Simulation summary

AgRbSe [P6₃/mmc] was studied in evGW@r2SCAN, where its calculated energy gap equals 1.03 eV.
Within DD-RSH-CAM, BiMgBaH [P3m1] is found to have a calculated energy gap of 2.04 eV.
TiGeO₄ [I4̄m2] (under biaxial strain of -2% in the (001) plane) was studied in M06, where its calculated energy gap equals 4.63 eV.
Cd3ZnS3Te [Pm] (+0.5% biaxial strain in the (010) plane) was studied in HSE06, where its calculated energy gap equals 1.63 eV.
Na2AcYS4 [P2/m] (at 4.5 GPa) was studied in M06-SX, where its calculated energy gap equals 3.43 eV.
Ta2AuAl [I4/mmm] was studied in HSE06, where its calculated energy gap equals 0.00 eV.
Re₂NbZr [P4/mmm] was studied in mBEEF, where its calculated energy gap equals 0.00 eV.
Within DSH+SOC, Cu₂LuLaO₂Te₂ [P4mm] (lattice parameters set to LaLuCu₂O₂Se₂ values) is found to have a calculated energy gap of 2.02 eV.